Calculated properties

r²SCAN gives Sm2O2Te (space group No. 139) (at 600 K) a phonon frequency at 50% of cumulative κ_lat (grain size 100 nm) of 90 cm⁻¹ and a phonon frequency at 90% of cumulative κ_lat (grain size 100 nm) of 419 cm⁻¹. r²SCAN gives Gd2S3-type Sc2O3 (space group No. 62) (at 300 K) a phonon frequency at 50% of cumulative κ_lat (grain size 100 nm) of 169 cm⁻¹ and a phonon frequency at 90% of cumulative κ_lat (grain size 100 nm) of 387 cm⁻¹. r²SCAN predicts that MgTiO3 (space group P-1) (at 300 K) has a phonon frequency at 50% of cumulative κ_lat (grain size 100 nm) of 97 cm⁻¹ and a phonon frequency at 90% of cumulative κ_lat (grain size 100 nm) of 282 cm⁻¹. r²SCAN gives Cu4HfSe4 (space group I-42m) (at 300 K) a phonon frequency at 50% of cumulative κ_lat (grain size 100 nm) of 38 cm⁻¹ and a phonon frequency at 90% of cumulative κ_lat (grain size 100 nm) of 75 cm⁻¹. r²SCAN predicts that Y2ScSbO7 (space group No. 74) (at 300 K) has a phonon frequency at 50% of cumulative κ_lat (grain size 100 nm) of 84 cm⁻¹ and a phonon frequency at 90% of cumulative κ_lat (grain size 100 nm) of 408 cm⁻¹. r²SCAN+rVV10 predicts that RbCdAuS2 (space group No. 54) (at 300 K) has a phonon frequency at 50% of cumulative κ_lat (grain size 100 nm) of 29 cm⁻¹ and a phonon frequency at 90% of cumulative κ_lat (grain size 100 nm) of 103 cm⁻¹. r²SCAN gives LiTaO2 (space group No. 194) (at 300 K) a phonon frequency at 50% of cumulative κ_lat (grain size 100 nm) of 166 cm⁻¹ and a phonon frequency at 90% of cumulative κ_lat (grain size 100 nm) of 239 cm⁻¹. r²SCAN predicts that CsCr5S8 (space group No. 12) (at 300 K) has a phonon frequency at 50% of cumulative κ_lat (grain size 100 nm) of 109 cm⁻¹ and a phonon frequency at 90% of cumulative κ_lat (grain size 100 nm) of 202 cm⁻¹.